Calculated properties

crystal	case	theory	remark	¹¹⁵In nuclear quadrupole coupling constant (C_Q) [MHz]
amorphous InGaZnO_x (In/Ga/Zn molar ratio 2/2/1)	In atom (bonded to 6 O; 3.98 Å from the defect) at interstitial H (charge -1; as H on metal; nearest metals Zn at 1.6 Å, In at 2.0 Å, In at 3.3 Å, Ga at 3.4 Å and In at 3.6 Å)	LAK on r²SCAN geometries	such values missed their lab check, which had only other elements; a learned potential made the glass; usually not the lowest form at this charge; includes a lasting rearrangement of the glass; the sign means little, as η is near 1	148